Crystal & Symmetry & Functional & Remark & Heat of formation [eV per atom] \\
\hline
CrW₂ & C2/m & AM05 & doubtful: it includes the strain energy of another functional's geometry & 0.1 \\
InGeSbSe₄ & R3m & r2SCAN & doubtful: it includes the strain energy of another functional's geometry & -0.4 \\
In5GaP4Sb2 & C222 & HSE06 & - & -0.3 \\
Ag₂HgGeS₂Te₂ & C2 & LDA & - & -0.2 \\
Cd₂SbAsS₄Br₂ & Cm & vdW-DF & - & -0.8 \\
CaLi2In & Fm-3m & PBEsol & - & -0.3 \\
Ti₂MoSn & Ama2 & r2SCAN & - & -0.3 \\
CsAlC₂S₆ & R-3 & WC & doubtful: it includes the strain energy of another functional's geometry & -0.3 \\